{"formula": "SiO₂(101) (α-cristobalite, 4.9 single silanols/nm²)", "case": "band of the O-H stretch of hydrogen-bonded OH bonded to Si (the 3rd highest in wavenumber of 3 such; one mode per cell) at the reacting site after the step O-H* + Si(nPr)(OMe)3 → O-Si(OMe)3* + C3H8, 1.6 nm² cell", "xc": "PBEsol", "remark": "such values missed their lab check in r2SCAN+rVV10; the product may have lower forms", "vibrational frequency in the harmonic approximation [1/cm]": 3108}